DFT results

## GaAlBN3 (Cmc21), neutral Al-on-B antisite, 24-atom cell
HSE06 results
theoretical largest spacing between adjacent energy levels near the Fermi level: 5.032 eV
theoretical occupied-unoccupied gap: 5.032 eV

## TiPt<sub>4</sub>Se<sub>8</sub>Te<sub>2</sub> (P3m1)
mBEEF results
density of states within about 0.4 eV of the Fermi energy: 0.323 states/eV per atom
spin polarization near the Fermi level: 17.78 %
highest spin magnetic moment among all atomic sites: 0.213 Bohr magnetons

## Ba<sub>2</sub>CdTe<sub>3</sub> (Pnma)
HSE06 results
theoretical largest spacing between adjacent energy levels near the Fermi level: 2.198 eV
theoretical occupied-unoccupied gap: 2.198 eV

## TiTaSn (I4/mmm)
r2SCAN+SOC results
remark: doubtful: it includes the strain energy of another functional's geometry
ΔE<sub>f</sub>: -0.23 eV/atom

## SnGe<sub>3</sub>S<sub>2</sub>Se<sub>2</sub> (R3m), (11-20) face, 7.8-Å-thick slab
HSE06 results
theoretical smallest valence-to-conduction band gap at the same k-point: 1.342 eV

## Li2O (Fm-3m), (311) surface, 13.8 Å film
HSE06 results
specific surface energy: 1.57 J/m^2

## IrB<sub>3</sub> (P-6m2), (11-20) face, 8.7-Å-thick slab
HSE06 results
theoretical band gap E<sub>g</sub>: 0.00 eV

## V2Pt2S3Se5 (Cm), Cl substituting for S (site 2 of 3), 1 in 6
r2SCAN+rVV10 results
remark: doubtful: it includes the strain energy of another functional's geometry
ΔE<sub>sub</sub>: -0.04 eV